Computed values

compound  symmetry  system  functional  remark  result
wurtzite AlN  P63mc  pair made of calcium at the aluminum position and a hydrogen interstitial defect, defect charge of 0  r2SCAN  -  average net Bader charge of 3 aluminum atoms at a distance of 3.8 Å from the defect centre 2.40 e
bare α-Al2O3(0001)  -  surface Al atom (bonded to 4 O, and to Cl of the adsorbate; 0.8 Å above the adsorbate-free surface's top heavy atom) beside reacted WOCl4 (split into Cl2OW (on Al and O) and 2 × Cl (on Al)), coverage 0.73 per nm²  r2SCAN on r2SCAN+rVV10 geometries  other products may be lower  Bader charge on Al in the ground state 2.48 e; Q_Bader of Al (final state, incl. core-hole charge) 2.88 e